Computed values

Calculations on Sc4AlC2Pb (P-6m2, no. 187) with PET-OMAD-S (machine-learned potential) yield an elastic constant C44 of 36.93 GPa, a Poisson's ratio (Hill average) of 0.248, a longitudinal speed of sound in a polycrystal of 5.300 km/s, a transverse speed of sound in a polycrystal of 3.069 km/s and an elastic Debye temperature of 388.2 K.

With HSE06 hybrid DFT, we obtain for TlAsP2S6 (P21, no. 4) (at the lattice parameters of TlSbP2S6) a mean distance to the nearest neighbour of 2.158 Å and a mean distance from the As site to its 5 nearest neighbours of 2.597 Å.

Calculations on InCd2AuSe4 (Cm, no. 8) with r2SCAN meta-GGA yield an energy of formation of -0.55 eV/atom.

With AK13, we obtain for Mg3STe2 (Imm2, no. 44) (remark: doubtful) a mean electron mass of 0.58 m_e.